{"compound": "hexagonal Zr₃RhIr₂Zn₃", "space_group": "P6̄2m", "method": "r²SCAN", "absorptive part ε2 of the interband dielectric function averaged from 800 to 2500 nm": 39}
{"compound": "TiVS4", "space_group": "C2/m", "method": "r2SCAN+rVV10", "absorptive part ε2 of the interband dielectric function averaged from 800 to 2500 nm": 14}
{"compound": "tetragonal Mg₂Au₃In", "space_group": "P4/mmm", "method": "r²SCAN", "absorptive part ε2 of the interband dielectric function averaged from 800 to 2500 nm": 57}
{"compound": "orthorhombic HfTi₅Fe₆", "space_group": "Cmmm", "method": "r²SCAN", "absorptive part ε2 of the interband dielectric function averaged from 800 to 2500 nm": 19}
{"compound": "orthorhombic ScNiSi₂", "space_group": "Cmcm", "method": "r²SCAN", "absorptive part ε2 of the interband dielectric function averaged from 800 to 2500 nm": 23}
{"compound": "tetragonal Ba₃Co₄Si₁₆", "space_group": "I4/mmm", "method": "r²SCAN", "absorptive part ε2 of the interband dielectric function averaged from 800 to 2500 nm": 47}
{"compound": "orthorhombic La₂Pt₉Zn", "space_group": "Cmmm", "method": "r²SCAN", "absorptive part ε2 of the interband dielectric function averaged from 800 to 2500 nm": 48}
{"compound": "rhombohedral Ti₃Nb₂Ga₂", "space_group": "R3̄m", "method": "r²SCAN", "absorptive part ε2 of the interband dielectric function averaged from 800 to 2500 nm": 39}
{"compound": "orthorhombic ErCoGe₂", "space_group": "Cmcm", "method": "r²SCAN", "absorptive part ε2 of the interband dielectric function averaged from 800 to 2500 nm": 23}
{"compound": "orthorhombic La₂ScRhPd₂Sn₃", "space_group": "Amm2", "method": "r²SCAN", "absorptive part ε2 of the interband dielectric function averaged from 800 to 2500 nm": 22}
{"compound": "tetragonal Pd₃AgAu₄", "space_group": "I4/mmm", "method": "r²SCAN", "absorptive part ε2 of the interband dielectric function averaged from 800 to 2500 nm": 35}
{"compound": "tetragonal HfRuRhGe", "space_group": "I4̄m2", "method": "r²SCAN", "absorptive part ε2 of the interband dielectric function averaged from 800 to 2500 nm": 7.3}